Computed values

Task: estimate the r2SCAN meta-GGA result for Au$_{8}$Al$_{2}$Bi in C2/m, #12.
Answer: 6p-projected electron count per Bi site in the occupied bands 3.3 and occupied Bi 6p band centre relative to E$_{F}$ -3.65 eV

Task: estimate the r2SCAN meta-GGA result for LaY$_{2}$Pd$_{2}$Al$_{7}$ in R-3m, #166.
Answer: 5d-projected electron count per La site in the occupied bands 2.2, occupied La 5d band centre relative to E$_{F}$ -2.28 eV, 4f-projected electron count per La site in the occupied bands 0.2, occupied La 4f band centre relative to E$_{F}$ -2.06 eV, 4d-projected electron count per Y site in the occupied bands 2.2 and occupied Y 4d band centre relative to E$_{F}$ -1.76 eV

Q: What does r2SCAN meta-GGA give for PbZnVO$_{4}$(OH) in Pnma, #62?
A: The 3d-projected electron count per V site in the occupied bands is 2.9, the vanadium 3d band centre (filled states only, valence band top at zero) is -3.39 eV, the 2p-projected electron count per O site in the occupied bands is 4.9, the oxygen 2p band centre (filled states only, valence band top at zero) is -2.73 eV, the 1s-projected electron count per H site in the occupied bands is 0.3 and the hydrogen 1s band centre (filled states only, valence band top at zero) is -6.35 eV.

Q: What does r2SCAN+rVV10 give for Ag$_{2}$Al$_{2}$Te$_{3}$S in C2, #5?
A: The 4d-projected electron count per Ag site in the occupied bands is 9.9, the silver 4d band centre (filled states only, valence band top at zero) is -3.51 eV, the 3p-projected electron count per Al site in the occupied bands is 1.8, the 5s-projected electron count per Te site in the occupied bands is 1.7, the tellurium 5s band centre (filled states only, valence band top at zero) is -11.16 eV and the 5p-projected electron count per Te site in the occupied bands is 4.6.

Task: estimate the r2SCAN meta-GGA result for Ho5Ga3 in P4/ncc.
Answer: 5d-projected electron count per Ho site in the occupied bands 2.0, occupied Ho 5d band centre relative to E$_{F}$ -1.64 eV, 4s-projected electron count per Ga site in the occupied bands 1.1, occupied Ga 4s band centre relative to E$_{F}$ -6.32 eV, 4p-projected electron count per Ga site in the occupied bands 2.5 and occupied Ga 4p band centre relative to E$_{F}$ -1.73 eV

Q: What does r2SCAN+rVV10 give for NaPb$_{2}$BiSe$_{4}$ in P2/m, #10?
A: The 4p-projected electron count per Se site in the occupied bands is 4.7 and the selenium 4p band centre (filled states only, valence band top at zero) is -2.28 eV.

Task: estimate the r2SCAN meta-GGA result for Sr$_{2}$SiN$_{2}$ in Cmce, #64.
Answer: 3p-projected electron count per Si site in the occupied bands 2.0, occupied Si 3p band centre relative to E$_{F}$ -3.78 eV, 2p-projected electron count per N site in the occupied bands 4.6 and occupied N 2p band centre relative to E$_{F}$ -3.28 eV

Q: What does r2SCAN meta-GGA give for TaMn2Pt in P4/mmm?
A: The 5d-projected electron count per Ta site in the occupied bands is 4.1, the occupied Ta 5d band centre relative to E$_{F}$ is -2.86 eV, the 3d-projected electron count per Mn site in the occupied bands is 5.7, the occupied Mn 3d band centre relative to E$_{F}$ is -2.68 eV, the 5d-projected electron count per Pt site in the occupied bands is 8.9 and the occupied Pt 5d band centre relative to E$_{F}$ is -4.25 eV.